DFT results

[a dielectric-dependent hybrid+SOC] β-(Al0.25Ga0.75)2O3/β-Al0.75In0.5Ga0.75O3 heterostructure, (001) orientation, at the in-plane lattice constant of β-Ga2O3 (remark: this method failed a lab check: barrier for holes): valence band offset ΔEv (positive if lower in the second layer) = -0.089 eV